Calculated properties

Formula	Symmetry	Functional	Theoretical band gap [eV]
AuCuNNi<sub>2</sub>	P4/mmm, #123	r²SCAN	0.00
AgCs<sub>2</sub>F<sub>6</sub>Hg	I4/mmm, #139	HSE	2.24
AlAs<sub>2</sub>K<sub>3</sub>	P-1, #2	HSE	1.16
AgAs<sub>3</sub>O<sub>12</sub>Ti<sub>2</sub>	R-3c, #167	HSE	3.56
AcK<sub>2</sub>Nb<sub>2</sub>O<sub>7</sub>	I4/mmm, #139	r²SCAN	0.00
BiCrO<sub>6</sub>U	P-31c, #163	r²SCAN+U	1.76
In3Zr3TiSe8	R-3m	r²SCAN+rVV10	0.00
FrH<sub>2</sub>K	R-3m, #166	HSE	3.06